Calculated properties

the study of a molecule's splitting in DFT (r2SCAN, on a path from the gas that only a learned potential relaxed) gives the (110) surface of InAlN2 in I-42d (remark: on (110)) an activation barrier Ea for dissociative adsorption of H2(g) calculated with the r2SCAN functional of 0 eV.
DFT-r2SCAN gives the (112) surface of LaMn2PN in Cmcm (remark: on (112), nearest to Mn) an activation barrier Ea for dissociative adsorption of H2(g) calculated with the r2SCAN functional of 0.05 eV.
DFT-r2SCAN predicts that the (001) surface of Ba3Nb2O7 in I4/mmm (remark: on (001), next to Ba and O) has an activation barrier Ea for dissociative adsorption of H2(g) calculated with the r2SCAN functional of 0.228 eV, a r2SCAN energy of H2 fragments coadsorbed on neighboring sites of 0.22 eV and a r2SCAN saddle-point energy for H2 dissociation of 0.23 eV.
DFT-r2SCAN predicts that a (0001) slab of Mg2BiN in P63/mmc, no. 194 (remark: on the Mg side of (0001), nearest to Mg) has an activation barrier Ea for dissociative adsorption of H2(g) calculated with the r2SCAN functional of 1.016 eV and a r2SCAN saddle-point energy for H2 dissociation of 1.02 eV.
DFT-r2SCAN gives a (0 0 1) slab of Mg3NiGa3 in C2/m, no. 12 (remark: on (001), next to Ga and Mg) an activation barrier Ea for dissociative adsorption of H2(g) calculated with the r2SCAN functional of 0.556 eV, a r2SCAN saddle-point energy for H2 dissociation of 0.56 eV and a r2SCAN energy of H2 fragments coadsorbed on neighboring sites of -0.24 eV.
DFT-r2SCAN predicts that a (1 0 2) slab of La4Zn3Bi8 in I-42m, no. 121 (remark: on (102), next to La and Zn) has an activation barrier Ea for dissociative adsorption of H2(g) calculated with the r2SCAN functional of 0.498 eV, a DFT-r2SCAN reaction barrier for H2 dissociation from the adsorbed molecular precursor of 0.64 eV, a r2SCAN saddle-point energy for H2 dissociation of 0.50 eV and a r2SCAN energy of H2 fragments coadsorbed on neighboring sites of -0.31 eV.
DFT-r2SCAN predicts that a (1 1 2) slab of Cu5Sn2Te7 in C2, no. 5 (remark: on the Te side of (112), next to Cu) has an activation barrier Ea for dissociative adsorption of H2(g) calculated with the r2SCAN functional of 1.05 eV and a r2SCAN saddle-point energy for H2 dissociation of 1.05 eV.
DFT-r2SCAN gives a (0 0 1) slab of KSn3As3 in Pnma, no. 62 (remark: on (001), next to K and Sn) an activation barrier Ea for dissociative adsorption of H2(g) calculated with the r2SCAN functional of 1.469 eV and a r2SCAN saddle-point energy for H2 dissociation of 1.47 eV.
DFT-r2SCAN predicts that a (1 1 2) slab of Li5Ni7O12 in P1, no. 1 (remark: on (112), next to Ni and O) has an activation barrier Ea for dissociative adsorption of H2(g) calculated with the r2SCAN functional of 0.62 eV, a DFT-r2SCAN reaction barrier for H2 dissociation from the adsorbed molecular precursor of 0.73 eV, a r2SCAN saddle-point energy for H2 dissociation of 0.62 eV and a r2SCAN energy of H2 fragments coadsorbed on neighboring sites of -0.03 eV.
DFT-r2SCAN gives a (0 0 1) slab of ordered Mg0.2Hg0.8Te in I-4m2, no. 119 (remark: on the second side of (001), next to Hg and Te) an activation barrier Ea for dissociative adsorption of H2(g) calculated with the r2SCAN functional of 1.528 eV, a r2SCAN energy of H2 fragments coadsorbed on neighboring sites of 1.17 eV and a r2SCAN saddle-point energy for H2 dissociation of 1.53 eV.
DFT-r2SCAN predicts that a (1 0 2) slab of ordered ZnTe0.5S0.5 in I-42d, no. 122 (remark: on (102), next to S and Zn) has an activation barrier Ea for dissociative adsorption of H2(g) calculated with the r2SCAN functional of 1.204 eV, a DFT-r2SCAN reaction barrier for H2 dissociation from the adsorbed molecular precursor of 1.26 eV, a r2SCAN saddle-point energy for H2 dissociation of 1.20 eV and a r2SCAN energy of H2 fragments coadsorbed on neighboring sites of 1.06 eV.
DFT-r2SCAN predicts that a (0 1 0) slab of Fe3Co7 in C2/m, no. 12 (remark: on (010), with the saddle 0.03 eV below the gas) has an activation barrier Ea for dissociative adsorption of H2(g) calculated with the r2SCAN functional of 0 eV.
DFT-r2SCAN gives the (0001) surface of Ti3Ga2C2 in P-3m1 (remark: on (0001), next to Ga) an activation barrier Ea for dissociative adsorption of H2(g) calculated with the r2SCAN functional of 0.84 eV, a r2SCAN saddle-point energy for H2 dissociation of 0.84 eV and a r2SCAN energy of H2 fragments coadsorbed on neighboring sites of -0.41 eV.
the study of a molecule's splitting in DFT (r2SCAN, on a path from the gas that only a learned potential relaxed) predicts that a (1 1 0) slab of ThFe2Co3 in Cmmm, no. 65 (remark: on the Co side of (110)) has an activation barrier Ea for dissociative adsorption of H2(g) calculated with the r2SCAN functional of 0 eV.
DFT-r2SCAN gives a (10-10) slab of Sc4SnN3 in P63/mmc, no. 194 (remark: on (10−10), next to Sc and Sn) an activation barrier Ea for dissociative adsorption of H2(g) calculated with the r2SCAN functional of 0.19 eV, a DFT-r2SCAN reaction barrier for H2 dissociation from the adsorbed molecular precursor of 0.36 eV and a r2SCAN saddle-point energy for H2 dissociation of 0.19 eV.
the study of a molecule's splitting in DFT (r2SCAN, on a path from the gas that only a learned potential relaxed) gives a (11-21) slab of TaFeB in P-62m, no. 189 (remark: on the FeB side of (11−21)) an activation barrier Ea for dissociative adsorption of H2(g) calculated with the r2SCAN functional of 0 eV.
DFT-r2SCAN predicts that the (001) surface of La4Sb3Te in I4/mmm (remark: on the La2SbTe side of (001), next to La and Sb) has an activation barrier Ea for dissociative adsorption of H2(g) calculated with the r2SCAN functional of 1.31 eV and a r2SCAN energy of H2 fragments coadsorbed on neighboring sites of 0.90 eV.
DFT-r2SCAN predicts that a (1 3 1) slab of LiSc2O3 in C2/m, no. 12 (remark: on (131), with the saddle 0.05 eV below the gas) has an activation barrier Ea for dissociative adsorption of H2(g) calculated with the r2SCAN functional of 0 eV.
DFT-r2SCAN predicts that a (10-10) slab of C14 ZrAl2 (remark: on (10−10), with the saddle 0.03 eV below the gas) has an activation barrier Ea for dissociative adsorption of H2(g) calculated with the r2SCAN functional of 0 eV.
DFT-r2SCAN gives a (0 0 1) slab of Ti5N4 in I4/m, no. 87 (remark: on (001), next to Ti) an activation barrier Ea for dissociative adsorption of H2(g) calculated with the r2SCAN functional of 0.19 eV, a DFT-r2SCAN reaction barrier for H2 dissociation from the adsorbed molecular precursor of 0.35 eV, a r2SCAN saddle-point energy for H2 dissociation of 0.19 eV and a r2SCAN energy of H2 fragments coadsorbed on neighboring sites of -0.75 eV.
DFT-r2SCAN predicts that the (010) surface of Zr3AlO in Cmcm (remark: on (010), with the saddle 0.35 eV below the gas) has an activation barrier Ea for dissociative adsorption of H2(g) calculated with the r2SCAN functional of 0 eV.
DFT-r2SCAN predicts that the (11-2) surface of Co3Ni7 in C2/m (remark: on (11−2), with the saddle 0.21 eV below the gas) has an activation barrier Ea for dissociative adsorption of H2(g) calculated with the r2SCAN functional of 0 eV.
the study of a molecule's splitting in DFT (r2SCAN, on a path from the gas that only a learned potential relaxed) gives a (1 0 0) slab of Zr3Al in Pm-3m, no. 221 (remark: on the Zr side of (100)) an activation barrier Ea for dissociative adsorption of H2(g) calculated with the r2SCAN functional of 0 eV.
DFT-r2SCAN gives a (1 1 1) slab of orthorhombic NiSi in Pnma, no. 62 (remark: on (111), with the saddle 0.50 eV below the gas) an activation barrier Ea for dissociative adsorption of H2(g) calculated with the r2SCAN functional of 0 eV.
DFT-r2SCAN gives a (1 2 1) slab of Zr3Co4Ge4 in Immm, no. 71 (remark: on (121), with the saddle 0.37 eV below the gas) an activation barrier Ea for dissociative adsorption of H2(g) calculated with the r2SCAN functional of 0 eV.
DFT-r2SCAN predicts that a (1 0 0) slab of MoSb2O4(TeO3)2 in C2/c, no. 15 (remark: on (100), nearest to O and Te) has an activation barrier Ea for dissociative adsorption of H2(g) calculated with the r2SCAN functional of 1.45 eV and a r2SCAN saddle-point energy for H2 dissociation of 1.45 eV.
DFT-r2SCAN gives the (110) surface of Li2Zn2TeO6 in C2/m (remark: on (110), nearest to O and Zn) an activation barrier Ea for dissociative adsorption of H2(g) calculated with the r2SCAN functional of 0.54 eV, a DFT-r2SCAN reaction barrier for H2 dissociation from the adsorbed molecular precursor of 0.64 eV, a r2SCAN saddle-point energy for H2 dissociation of 0.54 eV and a r2SCAN energy of H2 fragments coadsorbed on neighboring sites of -0.22 eV.
DFT-r2SCAN predicts that the (001) surface of Ag2HgGeTe2Se2 in C2 (remark: on (001), next to Hg and Te) has an activation barrier Ea for dissociative adsorption of H2(g) calculated with the r2SCAN functional of 0.534 eV and a r2SCAN saddle-point energy for H2 dissociation of 0.53 eV.
DFT-r2SCAN gives a (1 3 0) slab of Zr3GaO in Cmcm, no. 63 (remark: on (130), with the saddle 0.39 eV below the gas) an activation barrier Ea for dissociative adsorption of H2(g) calculated with the r2SCAN functional of 0 eV.
DFT-r2SCAN gives a (1 5 0) slab of FeSiB in Cmcm, no. 63 (remark: on (150), next to Fe) an activation barrier Ea for dissociative adsorption of H2(g) calculated with the r2SCAN functional of 0.62 eV and a r2SCAN saddle-point energy for H2 dissociation of 0.62 eV.
the study of a molecule's splitting in DFT (r2SCAN, on a path from the gas that only a learned potential relaxed) gives a (0 1 3) slab of V5GaC2 in Immm, no. 71 (remark: on (013)) an activation barrier Ea for dissociative adsorption of H2(g) calculated with the r2SCAN functional of 0 eV.
DFT-r2SCAN predicts that the (100) surface of Ti3ZnO in Pm-3m (remark: on the Ti2O side of (100), with the saddle 0.13 eV below the gas) has an activation barrier Ea for dissociative adsorption of H2(g) calculated with the r2SCAN functional of 0 eV.